Calculated properties

1. hexagonal VS2 (P63mc): r2SCAN+D3(BJ) (remark: not the ground state; doubtful) crystal density 3.736 g/cm^3, average nearest-neighbor distance 2.335 Å, cell parameter a 3.171 Å, c-axis lattice parameter 11.74 Å, ⟨d⟩ from the V site to its 6 NNs 2.335 Å
2. tetragonal BeMg3Se4 (I-42m): HSE06 crystal density 3.478 g/cm^3, average nearest-neighbor distance 2.380 Å, cell parameter a 5.767 Å, c-axis lattice parameter 11.42 Å, ⟨d⟩ from the Mg site to its 4 NNs 2.573 Å
3. tetragonal La5YAu4Zn2 (I4mm): r2SCAN crystal density 9.036 g/cm^3, average nearest-neighbor distance 3.183 Å, cell parameter a 5.291 Å, c-axis lattice parameter 22.34 Å, average bond length from Y to its 8 closest atoms 3.157 Å, average bond length from La to its 8 closest atoms 3.253 Å
4. monoclinic Li3CrMo2O6 (C2/m): r2SCAN (remark: not the ground state; doubtful) crystal density 5.513 g/cm^3, average nearest-neighbor distance 2.003 Å, cell parameter a 4.863 Å, b 8.837 Å, c-axis lattice parameter 5.297 Å, interaxial angle β in the conventional cell 107.4 degrees
5. tetragonal Zr3BC3 (P4/mmm): PBEsol crystal density 6.293 g/cm^3, average nearest-neighbor distance 1.934 Å, cell parameter a 3.310 Å, c-axis lattice parameter 7.719 Å, Zr-site bond distance averaged over the first neighbor shell 2.328 Å
6. zinc-blende AlAs (F-43m), +0.75% biaxial strain parallel to (110): r2SCAN crystal density 3.658 g/cm^3, average nearest-neighbor distance 2.463 Å, minimum first-shell coordination distance d_min of Al 2.463 Å, longest Al–neighbour distance in the first coordination sphere 2.472 Å, strain along the (110) plane normal -0.418 % [expt.: unstrained AlAs (cubic, F-43m): density 3.76 g/cm³ (300 K)]
7. monoclinic Rb5NaC2O6F2 (Pm): r2SCAN crystal density 3.490 g/cm^3, average nearest-neighbor distance 1.916 Å, cell parameter a 7.452 Å, b 5.918 Å, c-axis lattice parameter 7.524 Å, interaxial angle β in the conventional cell 119.3 degrees
8. tetragonal LiNa2CuO2 (I4/mmm): PBEsol crystal density 2.952 g/cm^3, average nearest-neighbor distance 1.995 Å, cell parameter a 4.837 Å, c-axis lattice parameter 7.138 Å, ⟨d⟩ from the Li site to its 13 NNs 2.913 Å